We ran PBEsol on Ta5NbN6 [P-62m] and found that its average volume per atom is 10.4 Å³ per atom.